{"compound": "aqueous conversion of [MoO2(H3SiO4)2(H2O)2] (distorted octahedral, singlet, ligand bound by 2 O, protonated at O ×6) to [MoO2(H3SiO4)2(H2O)] (trigonal bipyramidal, singlet, ligand bound by 2 O, protonated at O ×6)", "system": "balanced by liquid water; ligand, in any protonation state: silicate", "method": "r2SCAN-D4/SMD//B3LYP-D4 with no outer waters", "remark": "not checked against measurements", "change in standard Gibbs free energy at 25 °C [kJ mol⁻¹]": 2.9}
{"compound": "single Hf atom on free-standing graphene with an O-doped divacancy (4 rim C atoms replaced by O)", "system": "at the highest point of the minimum-energy path through the sheet", "method": "r2SCAN+rVV10", "deformation energy of the sheet [eV]": 8.04}
{"compound": "Mo(110)-(2×1) with 0.5 ML of O in threefold hollow sites", "system": "C atom (bonded to 3 C) of intact adsorbed benzaldehyde, surface concentration Γ = 0.89 nm⁻²", "method": "r2SCAN ΔSCF on r2SCAN+rVV10 geometries", "remark": "not checked against measurements", "core-level C 1s binding-energy shift (relative to C bonded to 3 C in gaseous benzaldehyde, after adding the adsorbate-free surface's work function) [eV]": -1.61, "initial-state part of the C 1s shift (relative to C bonded to 3 C in gaseous benzaldehyde, after adding the adsorbate-free surface's work function) [eV]": 0.65, "final-state (screening) part of the C 1s shift (relative to C bonded to 3 C in gaseous benzaldehyde, after adding the adsorbate-free surface's work function) [eV]": -2.26}
{"compound": "CH3N(CH2)CH2CH2N(CH3)CH3 on Al/Ni-terminated NiAl(110)", "method": "RPBE//rev-vdW-DF2", "remark": "the same calculation in rev-vdW-DF2 missed its lab check", "formation energy relative to CH4(g), NH3(g) and H2(g) [eV]": 8.11}
{"compound": "(001)-oriented monoclinic HfO2 on amorphous SiO2", "system": "interstitial H (charge -1; 5.2 Å into the amorphous SiO2 from the interface; nearest its centre are H at 0.0 Å, Si at 1.5 Å and O at 2.3 Å) in a stack", "method": "PBEsol on HSE06 geometries", "remark": "atoms' shifts narrowly missed their lab check; one small model of the interface", "initial-state contribution to the defect-induced Si 2p binding-energy shift of an atom 1.5 Å from the defect's center [eV]": -1.69, "defect-induced O 1s core-level binding energy shift (initial-state approximation, single atom at 2.3 Å from the defect centre, lower-valued of 2 groups there) [eV]": -2.22, "change in O 1s binding energy on introducing the defect (initial-state model, single atom, higher in value of 2 kinds of site 2.3 Å from the defect centre) [eV]": -2.13, "defect-induced O 1s core-level binding energy shift (initial-state approximation, single atom at 2.8 Å from the defect centre, lower-valued of 2 groups there) [eV]": -1.34, "change in O 1s binding energy on introducing the defect (initial-state model, single atom, higher in value of 2 kinds of site 2.8 Å from the defect centre) [eV]": -0.65, "initial-state contribution to the defect-induced O 1s binding-energy shift of an atom 2.9 Å from the defect's center [eV]": -1.49}
{"compound": "amorphous SiO2 with 4.1 OH per nm²", "system": "tricarbonyl(cycloheptatriene)molybdenum adsorbed on a full inhibitor layer of trimethoxy(propyl)silane (bound by Si(nPr)(OMe)3 + H* → SiC5H13O2* + CH4O; 2.8 per nm²), 1.45 nm² cell", "method": "transition-state theory on optB88-vdW//r2SCAN+rVV10", "remark": "not checked against measurements; one patch of a glass that a learned potential made; the slab has a lower form; with estimated vibrations", "log10 of the rate constant for non-dissociative desorption in s⁻¹ at 150 °C": 9.8, "log10 of the rate constant for non-dissociative desorption in s⁻¹ at 250 °C": 11.4, "log10 of the rate constant for non-dissociative desorption in s⁻¹ at 350 °C": 12.4}
{"compound": "FeCl2 (10-14) surface", "system": "reaction Fe* + 2 Cl* + Hacac(g) → Fe vacancy + FeCl(acac)(g) + HCl(g) at a top Fe atom (originally bonded to 5 Cl), 1.50 nm² supercell", "method": "RPBE//r2SCAN+rVV10", "remark": "r2SCAN+rVV10 missed its lab check on which materials etch; includes a rearrangement of the surface; its electronic state is in doubt; the vacancy's form may be peculiar to r2SCAN+rVV10", "energy change of the overall reaction per etched atom [eV]": 0.08}
{"compound": "vacant O site in amorphous In–Ga oxide (In:Ga = 3:1)", "system": "180-atom supercell, sample 7, EF at the CBM, referenced to ½O2", "method": "HISS", "remark": "a learned potential made the glass; not checked against measurements", "formation plus migration energy for long-range diffusion, from the lowest-energy site, charge state +2 [eV]": 3.92}
{"compound": "amorphous Al2O3 MIM capacitor with W(110) electrodes", "system": "Al atom (bonded to 3 O at 1.80 to 1.91 Å, 1 W at 2.65 Å and 1 Al at 2.81 Å; 2.4 Å into the amorphous Al2O3 from the electrode's outer plane) in a stack", "method": "LAK ΔSCF on r2SCAN geometries", "remark": "atoms' shifts narrowly missed their lab check; one small model of the interface; the stack has a lower, rebuilt form; the shift's zero is unsure by a few tenths of an eV; the frozen core made Al's shifts 12% off in test molecules", "ΔEB(Al 2p) relative to the a-Al2O3 average taken 3–5.5 Å from the metal electrode [eV]": -1.96}
{"compound": "vacuum-separated Hf0.5Zr0.5O2 (100) slab containing 4 cation planes and constructed from the tetragonal structure (space group P42/nmc)", "system": "clean slab, Hf and Zr on alternating planes, indexed to a 3.6 × 3.6 × 5.2 Å bulk cell", "method": "PBEsol on r2SCAN+rVV10 geometries", "remark": "not checked against measurements; the film left that phase as it relaxed, and what it became depends on the search", "slab energy in excess of the bulk crystal divided by the total area of both surfaces [J/m²]": 1.121, "ΔE vs. bulk monoclinic (P21/c) [meV per cation]": 755.4, "magnitude of the vacuum-level offset between the two faces [eV]": 0.00}
{"compound": "Si-doped zinc-blende Al0.67Sc0.33N (6.25% of cation sites) with 2.08% compensating cation vacancies", "system": "fully relaxed, single Al28Sc16Si3N48 SQS", "method": "HSE06 on r2SCAN+rVV10 geometries", "remark": "not checked against measurements", "energy relative to the wurtzite phase [meV per formula unit]": 104.5}
{"compound": "silicon carbide (SiC)", "space_group": "No. 216", "system": "(110) APB, after in-plane rigid-body translation from the ideal structure, hole concentration 2×10²⁰ cm⁻³", "method": "HSE06 on r2SCAN geometries", "remark": "not checked against measurements; the cell has little or no gap", "fault energy per unit area [mJ/m²]": 2100}
{"compound": "β-MoSi2", "space_group": "P6222", "system": "interstitial Al", "method": "r2SCAN with HSE06 band edges", "remark": "an unsure finite-size correction; a charge may not be stable; a lower state may be missing; the guest may have taken a host atom's site; such peaks were too low in GaN; this method missed its lab check on levels", "luminescence band maximum for radiative capture of an electron by the defect with charge +2 [eV]": 0.20}
{"compound": "RuAl(110) (clean surface)", "system": "surface Ru atom (bonded to H, 6 Al and 4 Ru, and to 2 Si of the adsorbate; 0.2 Å above the adsorbate-free surface's top heavy atom) beside reacted trisilylamine (split into H4NSi3 (on Al and Ru) and 5 × H (on Ru)), surface concentration Γ = 1.00 nm⁻²", "method": "RPBE ΔSCF on r2SCAN+rVV10 geometries", "remark": "its lab check passed, but had no case like this; its calibration, in a metal, may not carry over; other products may be lower", "binding energy Eb of the ruthenium 3d5/2 level with respect to the Fermi energy after calibration to one experimental line [eV]": 279.23}
{"compound": "elementary step CH3CH2CH2CH2* + * → CH3CH2CH2CH* + H* on Ir(211)", "method": "harmonic transition-state theory on r2SCAN+rVV10//rev-vdW-DF2", "remark": "the same calculation in rev-vdW-DF2 missed its lab check on barriers", "log10 k_fwd (s⁻¹) at 200 °C": 13.0, "log10 k_fwd (s⁻¹) at 300 °C": 13.1, "log10 k_fwd (s⁻¹) at 400 °C": 13.1, "log₁₀(k_−1/s⁻¹), reverse step, per site with θ = 1 for each reacting adsorbate, T = 300 °C": 7.0}
{"compound": "amorphous HfO2 with 6.7 OH per nm²", "system": "reaction O-[C4H12NSi]* + Hf(OtBu)4 → O-Hf(OtBu)3* + [C4H12NSi]OtBu (Hf(OtBu)4 = tetrakis(tert-butoxo)hafnium) at a full inhibitor layer of bis(dimethylamino)dimethylsilane (bound by SiMe2(NMe2)2 + H* → SiC4H12N* + C2H7N; 1.7 per nm²), less one molecule per cell,, 1.19 nm² cell", "method": "ωB97M-V//r2SCAN+rVV10", "remark": "not checked against measurements; crowded by its periodic images; from a constrained structure, not a true saddle; one patch of a glass that a learned potential made", "Ea from the adsorbed state [eV]": 1.35}
{"compound": "bare W(110)", "system": "reaction MoCl5 → MoCl4* + Cl* at a full inhibitor layer of 1,3-diisopropylimidazol-2-ylidene (bound by IiPr → C9H15N2* + ½ H2; 1.3 per nm²), 1.48 nm² cell, gas at 10 Pa", "method": "transition-state theory on rev-vdW-DF2//r2SCAN+rVV10", "remark": "not checked against measurements; an unconfirmed saddle; other bonds change too; the inhibitors move aside, over an unknown barrier; with estimated vibrations", "lg(r_net / s⁻¹) per site, competing pathways excluded, T = 250 °C": 4.1, "lg(r_net / s⁻¹) per site, competing pathways excluded, T = 400 °C": 3.8, "lg(r_net / s⁻¹) per site, competing pathways excluded, T = 550 °C": 3.4}
{"compound": "non-crystalline In-Zn oxide of metal composition In:Zn = 1:1", "system": "O atom (bonded to 2 In and 2 Zn; 2.84 Å from the defect) at interstitial H (charge -1; as H on metal; nearest metals In at 1.8 Å, Zn at 2.3 Å, Zn at 2.6 Å, Zn at 2.7 Å and In at 3.2 Å)", "method": "LAK on r2SCAN geometries", "remark": "such values missed their lab check; a learned potential made the glass; usually not the lowest form at this charge", "C_Q(¹⁷O) [MHz]": -2.38}
{"compound": "vanadium on B's site in free-standing monolayer h-BN", "method": "r2SCAN+rVV10", "remark": "depends on the cell's size; a lower bound, as the guest's own compounds aren't counted; not checked against measurements", "neutral defect formation energy (B-rich, V from bcc V) [eV]": 4.48, "neutral defect formation energy (N-rich, V from bcc V) [eV]": 1.79}
{"compound": "H-passivated Si(100)-2×1 with each dimer atom bonded to one H", "system": "reaction Si-H* + PH2(tBu) → Si-PH(tBu)* + H2 (PH2(tBu) = (tert-butyl)phosphine), at a gas pressure of 10 Pa, in a 1.18 nm² simulation cell", "method": "transition-state theory on ωB97M-V//r2SCAN+rVV10", "remark": "r2SCAN+rVV10 missed its lab check on sticking probabilities; with estimated vibrations", "lg(r_net / s⁻¹) per site, competing pathways excluded, T = 150 °C": -22.3, "lg(r_net / s⁻¹) per site, competing pathways excluded, T = 250 °C": -18.1, "lg(r_net / s⁻¹) per site, competing pathways excluded, T = 350 °C": -15.1, "lg(r_net / s⁻¹) per site, competing pathways excluded, T = 450 °C": -13.0}
{"compound": "gaseous AuMe(CO)⁻", "system": "doublet, anion of: carbonyl(methyl)gold", "method": "ωB97X-D3(BJ)", "shortest center-to-ligand Au-C distance [Å]": 2.048, "maximum centre-to-ligand Au–C distance [Å]": 2.095, "angle subtended at Au by two C atoms [°]": 176}
{"compound": "hydroxylated bixbyite In2O3(111), with 3.4 bridging OH per nm²", "system": "reaction O-H* + InMe3 → O-InMe2* + CH4 (first ligand exchange), 1.78 nm² cell", "method": "transition-state theory on r2SCAN+rVV10", "remark": "this method missed its lab check on barriers", "log10(k/s⁻¹) from the adsorbed state at 100 °C": 4.1, "log10(k/s⁻¹) from the adsorbed state at 200 °C": 6.0, "log10(k/s⁻¹) from the adsorbed state at 300 °C": 7.2, "log10(k/s⁻¹) from the adsorbed state at 400 °C": 8.1}
{"compound": "CO on mixed F/NH-terminated β-Si3N4(0001), 6.0 F and 6.0 NH per nm²", "system": "intact molecule, surface coverage 0.67 nm^-2", "method": "ωB97M-V//r2SCAN+rVV10", "remark": "not checked against measurements", "adsorption energy E_ads (negative = exothermic) [eV]": -0.19}
{"compound": "cyclo[CH(SiI3)CHCHCHCH] adsorbed on Ni/Si-terminated NiSi(010) (axes b < a < c)", "method": "r2SCAN+rVV10//rev-vdW-DF2", "remark": "the same calculation in rev-vdW-DF2 missed its lab check", "E_ads (negative if bound) [eV]": -2.98, "ΔEf [HI(g)/SiH4(g)/CH4(g)/H2(g) reference] [eV]": 1.51}